Crystal & Space group & System & Functional & Remark & Result \\
\hline
Ru_4 on bare wz-ZnO(10-10) & - & lowest-energy isomer identified, without surface reaction & rev-vdW-DF2 & the same calculation in r2SCAN+rVV10 missed its lab check; rests on an intact structure that is metastable against reacting with the surface; its magnetic state differs between methods & binding energy per atom relative to isolated adatoms (positive = bound) 2.08 eV; dissociation energy for loss of one atom as an isolated adatom 3.01 eV; dissociation energy into adsorbed 2-atom and 2-atom clusters 2.40 eV \\
3C-silicon carbide & F-43m & C-site vanadium, q = +3, V relaxed off-site to a vacancy–interstitial-like geometry, no electron–phonon scattering, defect density 1e20 cm⁻³ & HSE06 (partly with r²SCAN force constants) + T-matrix and Boltzmann transport & the same calculation in r2SCAN missed its lab check on dopants that give free carriers & avg. phonon-defect scattering rate (ΔM only, f = 2 THz) 0.14 ns⁻¹; avg. phonon-defect scattering rate (ΔM only, f = 3 THz) 0.83 ns⁻¹; avg. phonon-defect scattering rate (ΔM only, f = 4 THz) 3.4 ns⁻¹; avg. phonon-defect scattering rate (ΔM only, f = 6 THz) 40 ns⁻¹; avg. phonon-defect scattering rate (ΔM only, f = 8 THz) 110 ns⁻¹; avg. phonon-defect scattering rate (ΔM only, f = 12 THz) 40 ns⁻¹ \\